Calculations on neutral nitrogen at an interstitial site in rhombohedral Ga$_{3}$GeNi$_{4}$ in R3 (32-atom simulation cell) with r²SCAN yield a displacement d$_{max}$ of the most displaced host atom of 0.350 angstrom. Calculations on neutral interstitial nitrogen in monoclinic CrN$_{2}$W in Cm (32-atom simulation cell) with PBEsol yield a displacement d$_{max}$ of the most displaced host atom of 0.397 angstrom. With r²SCAN, we obtain for neutral hydrogen at an interstitial site in triclinic Al$_{2}$As$_{3}$Ga$_{6}$N$_{5}$ in P1 (32-atom simulation cell) a displacement d$_{max}$ of the most displaced host atom of 0.650 angstrom. With PBEsol, we obtain for neutral boron at an interstitial site in D019 Co$_{3}$Pt (24-atom simulation cell) a displacement d$_{max}$ of the most displaced host atom of 0.147 angstrom. With HSE06, we obtain for neutral hydrogen at an interstitial site in orthorhombic Hf$_{2}$MgO$_{5}$ in Cmc2$_{1}$ (32-atom simulation cell) a displacement d$_{max}$ of the most displaced host atom of 0.812 angstrom. With HSE06, we obtain for a neutral oxygen vacancy (5-fold site) in tetragonal O$_{5}$PbSr$_{4}$ in I4 (40-atom simulation cell) a displacement d$_{max}$ of the most displaced host atom of 0.272 angstrom. Calculations on a neutral H interstitial in Ir2RhGa4 in I4/mmm (28-atom cell) with r²SCAN yield a displacement d$_{max}$ of the most displaced host atom of 0.142 angstrom. Calculations on neutral hydrogen at an interstitial site in monoclinic Cd$_{2}$MgO$_{6}$Zn$_{3}$ in Pm (24-atom simulation cell) with r²SCAN yield a displacement d$_{max}$ of the most displaced host atom of 0.328 angstrom. Calculations on neutral interstitial barium in tetragonal BaSrZn$_{2}$ in P4/mmm (32-atom simulation cell) with r²SCAN yield a displacement d$_{max}$ of the most displaced host atom of 3.790 angstrom. Calculations on a neutral Si vacancy (site 8 of 8) in SnSi8C in P1 (30-atom cell) with r²SCAN yield a displacement d$_{max}$ of the most displaced host atom of 0.787 angstrom. With r²SCAN, we obtain for a neutral Ir vacancy in Fe4IrCoSi2 in P-4m2 (32-atom cell) a displacement d$_{max}$ of the most displaced host atom of 0.168 angstrom. With r²SCAN, we obtain for neutral oxygen at an interstitial site in orthorhombic B$_{4}$HfNb$_{2}$ in Immm (35-atom simulation cell) a displacement d$_{max}$ of the most displaced host atom of 0.133 angstrom. Calculations on neutral hydrogen at an interstitial site in orthorhombic CoGe$_{2}$Ni$_{3}$Si$_{2}$ in Amm2 (32-atom simulation cell) with r²SCAN yield a displacement d$_{max}$ of the most displaced host atom of 0.088 angstrom. Calculations on a neutral cobalt vacancy (14-fold site) in orthorhombic Co$_{3}$Fe$_{4}$Ni in Pmmm (32-atom simulation cell) with r²SCAN yield a displacement d$_{max}$ of the most displaced host atom of 0.116 angstrom. With r²SCAN, we obtain for neutral lithium at an interstitial site in trigonal Mg$_{4}$O$_{8}$SiSn in P3m1 (42-atom simulation cell) a displacement d$_{max}$ of the most displaced host atom of 0.211 angstrom. With r²SCAN, we obtain for a neutral F vacancy (site 1 of 2) in NaNiF3 in Cmcm (30-atom cell) (remark: not the ground state) a displacement d$_{max}$ of the most displaced host atom of 0.120 angstrom. Calculations on neutral oxygen at an interstitial site in tetragonal Mn$_{3}$NPt in P$\bar{4}$m2 (40-atom simulation cell) with r²SCAN yield a displacement d$_{max}$ of the most displaced host atom of 0.230 angstrom. With PBEsol, we obtain for neutral hydrogen at an interstitial site in trigonal CdCl$_{6}$SbTl in P312 (27-atom simulation cell) a displacement d$_{max}$ of the most displaced host atom of 0.958 angstrom. Calculations on neutral interstitial oxygen in trigonal CuIO$_{6}$Sr in P312 (27-atom simulation cell) with HSE06 yield a displacement d$_{max}$ of the most displaced host atom of 0.332 angstrom. With PBEsol, we obtain for neutral boron at an interstitial site in tetragonal GaSn$_{3}$Sr$_{2}$Zn$_{4}$ in P$\bar{4}$m2 (30-atom simulation cell) a displacement d$_{max}$ of the most displaced host atom of 0.833 angstrom. With r²SCAN, we obtain for neutral interstitial polonium in trigonal O$_{6}$PoPtSr in P312 (27-atom simulation cell) a displacement d$_{max}$ of the most displaced host atom of 0.652 angstrom. Calculations on neutral hydrogen at an interstitial site in hexagonal AlC$_{2}$V$_{3}$ in P6$_{3}$/mmc (48-atom simulation cell) with r²SCAN yield a displacement d$_{max}$ of the most displaced host atom of 0.067 angstrom. With PBEsol, we obtain for neutral carbon at an interstitial site in cubic Fe$_{13}$Si$_{3}$ in Pm$\bar{3}$m (32-atom simulation cell) a displacement d$_{max}$ of the most displaced host atom of 0.357 angstrom. With r²SCAN, we obtain for neutral copper at an interstitial site in trigonal F$_{6}$OsRb$_{2}$ in P$\bar{3}$m1 (27-atom simulation cell) a displacement d$_{max}$ of the most displaced host atom of 0.116 angstrom.